DFT results

| Compound | Symmetry | Theory | Shear modulus [GPa] | Young's modulus [GPa] | measured |
|---|---|---|---|---|---|
| Mg3Zr4N7 | I4/mmm | DFT (PBEsol) | 158 | 382 | - |
| Mg2TiB6 | P6/mmm | r2SCAN meta-GGA | 155 | 361 | - |
| C49 titanium disilicide | Cmcm | r2SCAN meta-GGA | 115 | 270 | TiSi2 (C49, Cmcm): Young's modulus 142 GPa (film, wafer curvature); TiSi2 (Fddd): shear modulus 115 GPa |
| La2GeI2 | R-3m | r2SCAN+D4 | 12 | 31 | - |
| ScMo2C2H | P-3m1 | r2SCAN meta-GGA | 153 | 382 | - |
| MgAl2SiN4 | Pc | r2SCAN meta-GGA | 121 | 301 | - |
| CaCuPt2O6 | Cmmm | r2SCAN meta-GGA | 61 | 166 | - |
| beryllium arsenide (Be3As2) | P42/nmc | r2SCAN meta-GGA | 65 | 154 | - |
| Sc2Si4O11 | C2/c | r2SCAN meta-GGA | 66 | 163 | - |
| Ti3Nb2B2 | Cmmm | r2SCAN meta-GGA | 68 | 180 | - |
| GaSiPN4 | Cc | r2SCAN meta-GGA | 122 | 307 | - |
| ZnSiS3 | P42/mnm | r2SCAN meta-GGA | 19 | 48 | - |
| Co3BeSi4 | P4/mmm | DFT (PBEsol) | 106 | 268 | - |
| Ba2BiGaO6 | Fm-3m | r2SCAN meta-GGA | 81 | 203 | - |
| BeAlSnP3 | Imm2 | r2SCAN meta-GGA | 51 | 126 | - |
| TlMg2SbO6 | R-3 | r2SCAN+rVV10 | 72 | 185 | - |
| ErWB4 | Pbam | r2SCAN meta-GGA | 207 | 479 | - |
| BiHfTaMoS6 | P63/m | DFT (PBEsol) | 49 | 123 | - |
| NiAlO2 | C2/m | r2SCAN meta-GGA | 98 | 250 | - |
| LiAlSiS4 | I-4 | r2SCAN+rVV10 | 23 | 57 | - |
| SrLu3AlSiO9 | P21/c | r2SCAN meta-GGA | 60 | 154 | - |
| ZnGaAlGeAs4 | I-4 | r2SCAN meta-GGA | 45 | 112 | - |
| Pb2AsS | R-3m | r2SCAN+rVV10 | 14 | 38 | - |
| La8Sn4O3 | P4mm | r2SCAN meta-GGA | 35 | 88 | - |